Crystal & Symmetry & Case & Functional & Remark & Result \\
\hline
Mo & Im-3m & randomly placed interstitial H atoms, 6.0 per 100 lattice sites & r²SCAN on PBEsol geometries & - & N(E$_F$) 0.54 states/(eV atom) \\
β-Si3N4(0001) with 6.0 OH and 6.0 NH per nm², carrying the product of O-H* + Ru(EtCp)2 → O-Ru(EtCp)* + EtCpH & - & H2 adsorbed, 1.50 nm² supercell & rev-vdW-DF2//r²SCAN+rVV10 & not checked against measurements; includes a rearrangement of the surface; the slab has a lower form & E$_{ads}$ of the molecule (negative = bound) -0.41 eV \\
Ge(111), with one Cl on each top Ge atom & - & etch step (*Ge)2GeCl2 + HCl(g) → (*Ge)GeCl3 + *GeH (HCl breaking the Ge-Ge back bond; once the site has reacted with 1 HCl), 1.25 nm² cell & RPBE//r²SCAN+rVV10 & not checked against measurements; includes the strain of a crowded layer & adsorption energy E$_{ads}$ prior to reaction, with negative values for exothermic adsorption 0.04 eV; E$_{rxn}$ at the lowest-energy site found, separated reactants → product 0.86 eV \\
the reaction TiF3* → TiF2* + F* on Al-terminated γ-TiAl(110) & - & - & harmonic transition-state theory on r²SCAN+rVV10//rev-vdW-DF2 & the same calculation in rev-vdW-DF2 missed its lab check on barriers; the energy of spin polarization is rev-vdW-DF2's; the slab's lower magnetic state isn't used & log10 of the forward rate constant in s⁻¹ at 200 °C 3.8; log10 of the forward rate constant in s⁻¹ at 300 °C 5.5; log10 of the forward rate constant in s⁻¹ at 400 °C 6.6; log10 of the backward rate constant in site⁻¹ s⁻¹ at 300 °C and unit coverages 10.0 \\
non-crystalline In–Ga–Zn oxide with [In]:[Ga]:[Zn] = 2:1:1 & - & In atom (bonded to 6 O at 2.13 to 2.47 Å), pristine, quenched model 7 & r²SCAN with semicore states & such values missed their lab check, which had only other elements; a learned potential made the glass & ¹¹⁵In quadrupolar coupling constant C_Q -193 MHz \\
trivalent Si center back-bonded to two Si atoms and one O atom near the interface of Si(001)/SiO$_2$/HfO$_2$ & - & 0.6 Å inside the Si from interface 1, where its top (001) surface meets SiO$_2$ & TASK & one site in one model; shallow levels aren't counted & energetically favored charge state with E$_F$ at the VBM of silicon 1 e; stable defect charge at the n-type limit of the Si gap (E$_F$ = E$_{CBM}$) 0.00 e \\
an extra Ru atom in organosilicate glass (SiCOH) with one methyl group to each Si & - & charge -1, Fermi level at mid-gap, mean over cells' lowest sites & r²SCAN+rVV10 on r²SCAN geometries & not checked against measurements; the glass is a bond-switching model & heat of solution relative to bulk Ru 5.89 eV; dissolution energy with respect to a free Ru atom -0.78 eV \\
gas-phase reaction cyclo[C(CH3)(SiCl3)CHCHCHCH] → cyclo[C(SiCl3)CHCHCHCH] + CH3 & - & - & CCSD(T)//PBE0-D3(BJ) & not checked against measurements & 298 K enthalpy of reaction 300.1 kJ mol⁻¹ \\